DFT results

r2SCAN+rVV10 run on nonpolar o-phase (Pbcn) HfO2 (101) film with 8 layers of metal ions and vacuum on both sides, indexing cell 4.9 Å × 5.7 Å × 5.2 Å, H2O uptake of 3 per 41 Å² per side (remark: not checked against measurements) finished: average surface M–O_2c bond length = 1.98 Å, average q_Bader of surface O bound to 2 cations = -1.28 e, average surface M–O_3c bond length = 2.10 Å, average q_Bader of surface O bound to 3 cations = -1.34 e, average M–OH bond length for surface OH coordinated to 1 cation = 2.04 Å, average q_Bader of surface OH bound to 1 cation = -0.68 e
r2SCAN+rVV10 run on nonpolar o-phase (Pbcn) ZrO2 (100) film with 2 layers of metal ions and vacuum on both sides, indices defined for lattice constants 5.0, 5.6, 5.2 Å, nothing adsorbed (remark: not checked against measurements; the Pbcn crystal isn't quite a minimum; the film left that phase as it relaxed, and what it became depends on the search) finished: average surface M–O_2c bond length = 2.04 Å, average q_Bader of surface O bound to 2 cations = -1.30 e, average surface M–O_3c bond length = 2.06 Å, average q_Bader of surface O bound to 3 cations = -1.31 e